DFT results

Within PET-MAD-S 1.6 (machine-learned potential), the (101) surface of Nb2MoGa2 in P4/mbm (9.3 Å film) is found to have a surface energy of 2.53 J/m^2. A (010)-oriented surface of orthorhombic AgSn5 in Cmmm, no. 65 (slab thickness = 7.3 Å) was studied in MS-B86bl (remark: doubtful: it includes the strain energy of another functional's geometry), where its surface energy equals 0.31 J/m^2. Within MACE-MPA-0 (machine-learned potential), a (100)-oriented surface of tetragonal ScZrSi in P4/nmm, no. 129 (slab thickness = 8.0 Å) is found to have a surface energy of 1.49 J/m^2. A (10-10)-oriented surface of trigonal Y2Pt4InGa in P-3m1, no. 164 (slab thickness = 7.7 Å) was studied in HISS+SOC (remark: doubtful: it includes the strain energy of another functional's geometry), where its surface energy equals 1.83 J/m^2.